{"compound": "Ge", "system": "Si_{Ge}–Sb_{Ge} complex, at the measured lattice, charge +1, C3v symmetry, local vibrational mode: the 2nd highest of 2, mainly a stretch of Sb-Si", "method": "DFT (r2SCAN)", "wave number within the harmonic approximation [cm-1]": 356, "harmonic frequency calculated in the 64-atom host supercell with one k-point [cm-1]": 358, "ω_harm (defect ²⁸Si → ³⁰Si) [cm-1]": 346}